Computed values

tetragonal Hf₂Nb₂CN₃ (#99) by r²SCAN+rVV10 → heat of formation -1.48 eV atom⁻¹
orthorhombic AgRhF₄ (#65) by RPA@r²SCAN → heat of formation -1.39 eV atom⁻¹
cubic ordered Rb₀.₂₅Li₁.₇₅O (#215) by r2SCAN → heat of formation -1.60 eV atom⁻¹
monoclinic Tl₂HfCl₂Br₄ (#12) by PBEsol → heat of formation -1.39 eV atom⁻¹
trigonal TiSiC₂ (#156) by HSE06 → heat of formation -0.20 eV atom⁻¹
cubic Ti₆Al₂N (#225) by HSE06 → heat of formation -0.67 eV atom⁻¹
rhombohedral SrNiCl₆ (#166) by r2SCAN → heat of formation -1.37 eV atom⁻¹
hexagonal LaIr₃Cu₂ (#191) by r2SCAN → heat of formation -0.37 eV atom⁻¹
monoclinic Ba₂CaTaSe₆ (#12) by OFR2 → heat of formation -1.50 eV atom⁻¹
tetragonal NbIr₅Al₄ (#123) by r2SCAN → heat of formation -0.99 eV atom⁻¹
VAg3Au (Cmcm) by BEEF-vdW (remark: not the ground state; doubtful) → heat of formation 0.21 eV atom⁻¹
Ta3RhPt2 (P4/mmm) by HSE06 (remark: doubtful: it includes the strain energy of another functional's geometry) → heat of formation -0.72 eV atom⁻¹